Calculated properties

compound; case; functional; remark; mean ICOHP per S-Mo bond, added S with 5 Mo neighbors [eV]; mean ICOBI per S–Mo bond, added S with 5 Mo neighbours
S adsorbed on clean Mo(100), coverage 2.5 nm⁻²; cell area 0.79 nm²; r2SCAN+rVV10; "from a provisional projection; r2SCAN+rVV10's magnetism here may be an artefact"; -2.39; 0.36